Calculated properties

r²SCAN gives GaRuO4 (space group I41md) a density of 6.30 g/cm³, an energy above competing phases of 4 meV/atom and a cohesive energy of 4.88 eV/atom.
r²SCAN predicts that L10 TiGa (no spin) has a density of 6.33 g/cm³, a cohesive energy of 4.29 eV/atom and a states at Fermi level of 0.611 per eV per atom.
r²SCAN predicts that cubic Mg$_{3}$Pd$_{20}$P$_{6}$ (space group Fm$\bar{3}$m, cubic) has a density of 9.13 g/cm³, an energy above competing phases of -22 meV/atom, a cohesive energy of 4.31 eV/atom and a states at Fermi level of 0.32 per eV per atom.
r²SCAN gives Rh3Te4 (space group C2/m) a density of 8.75 g/cm³, an energy above competing phases of -1 meV/atom, a cohesive energy of 4.06 eV/atom and a states at Fermi level of 0.41 per eV per atom.
r²SCAN predicts that rhombohedral Hf$_{2}$ZrN$_{2}$ (space group R$\bar{3}$m, rhombohedral) has a density of 11.24 g/cm³, an energy above competing phases of -3 meV/atom, a cohesive energy of 7.21 eV/atom and a states at Fermi level of 0.27 per eV per atom.
r²SCAN predicts that wurtzite AlN (space group P63mc) (no spin) has a density of 3.27 g/cm³ and a cohesive energy of 5.82 eV/atom. Experiment gives AlN (2H, P63mc) a density of 3.26 g/cm³. Experiment gives AlN (P63mc) a cohesive energy of 5.76 eV per atom (heats of formation).
vdW-DF-cx gives orthorhombic TaMoTe$_{4}$ (space group Pmn2$_{1}$, orthorhombic) a density of 8.63 g/cm³, an energy above competing phases of 3 meV/atom and a states at Fermi level of 0.38 per eV per atom.
r²SCAN+rVV10 gives rhombohedral SnP$_{2}$S$_{6}$ (space group R3, rhombohedral) a density of 3.04 g/cm³, an energy above competing phases of -48 meV/atom and a cohesive energy of 3.60 eV/atom.